Simulation summary

Q: What does HSE06 give for the (001) surface of Sc3SiSe2 [Immm] (11.5 Å film)?
A: The work function is 2.90 eV.

Task: estimate the HSE06 result for a neutral Bi vacancy (V_Bi) in tetragonal Bi2O6W [P4_2/mnm, No. 136] (36-atom host supercell).
Answer: calculated widest gap near the Fermi level 0.832 eV and calculated gap between filled and empty levels 0.000 eV

Task: estimate the PBEsol result for Au replacing Hf (Au_Hf) in tetragonal GeHf2 [I4/mcm, No. 140] (on 1 of 16 sublattice sites).
Answer: substitution energy 1.85 eV

Q: What does MACE-MPA-0 (machine-learned potential) give for monoclinic O3SrTc [C2/m, No. 12]?
A: The lowest optical phonon at the zone centre (negative if imaginary) is 89.63 cm⁻¹.

Task: estimate the PBEsol result for a (010)-oriented monoclinic Fe2Nb2O7 surface [C2/m, No. 12] (12.1 Å slab).
Answer: ionization potential 5.03 eV

Q: What does HSE06 give for the (11-20) surface of Sc4GaC2Bi [P-6m2] (5.0 Å film)?
A: The work function is 3.43 eV.

Q: What does PBEsol+DMFT give for tetragonal Co3Pd [P4/mmm, No. 123]?
A: The largest lasting moment of a d shell in the paramagnet is 1.312 μB and the largest instantaneous moment of a d shell is 1.787 μB.

Q: What does HSE06 give for the neutral Ni self-interstitial (Ni_i) in hexagonal Ge3Ni5 [P6_3/mcm, No. 193] (32-atom host supercell)?
A: The density of states within about 0.4 eV of the Fermi level is 0.298 states/eV per atom.

Task: estimate the HSEsol result for a (010)-oriented orthorhombic Ru2V3W surface [Cmmm, No. 65] (12.7 Å slab).
Answer: calculated band gap 0.00 eV

Q: What does HSE06+D3(BJ) give for a neutral Ca vacancy (site 1 of 2) in Ca3Sb2S4Te2 [C2/m] (33-atom cell, from the pure elements) (remark: doubtful: it includes the strain energy of another functional's geometry)?
A: The formation energy is 7.58 eV.

Q: What does r²SCAN give for F replacing O (F_O) in tetragonal Ba2HfNbO6 [I4/mmm, No. 139] (on 1 of 18 sublattice sites)?
A: The lattice constant a is 5.876 Å, the lattice constant c is 8.279 Å, the mean distance from the doped site to its 2 nearest neighbours is 2.191 Å and the change in volume per atom is 0.887 %.

Task: estimate the r²SCAN result for orthorhombic Ge6Ta2Zr [C222, No. 21].
Answer: density of states within about 0.4 eV of the Fermi level 0.262 states/eV per atom and energy of mixing from ZrGe2 and TaGe2 in the P6222 structure -13.88 meV/atom